Computed values

ordered ZrSe1.5Te0.5, two-dimensional crystal / HSE06 / E_vac − E_CBM 5.20 eV
YLuCl6, sheet, +1.5% biaxial strain in its plane / HSE06@PBE / E_vac − E_CBM 2.46 eV
MoSeTe, two-dimensional crystal, +1.5% in-plane biaxial strain / PBEsol (remark: doubtful) / E_vac − E_CBM 4.88 eV
germanium(II) selenide, two-dimensional crystal, fixed GeS cell / rev-vdW-DF2 / E_vac − E_CBM 3.68 eV
WS2, sheet, -2% biaxial strain in its plane / PBE / E_vac − E_CBM 3.69 eV
CrAsS4, two-dimensional crystal, +2.25% in-plane biaxial strain / r2SCAN (remark: not the ground state) / E_vac − E_CBM 5.58 eV
SbBiSe2Te, sheet / PBEsol (remark: doubtful) / E_vac − E_CBM 4.39 eV
hafnium titanium selenide Hf2TiSe6, two-dimensional crystal, +1% uniaxial strain along the shortest lattice vector / PBEsol / E_vac − E_CBM 5.33 eV
BiSbS3, two-dimensional crystal / PBE (remark: doubtful) / E_vac − E_CBM 5.34 eV
InSbSTe2, sheet, on the lattice of BiSbSTe2 / LAK (remark: doubtful) / E_vac − E_CBM 5.05 eV
HfSSe, two-dimensional crystal, +1% in-plane biaxial strain / r2SCAN+rVV10 / E_vac − E_CBM 4.97 eV
Hf2SnS3Se3, sheet, -3% biaxial strain in its plane / HSE06@PBE / E_vac − E_CBM 4.98 eV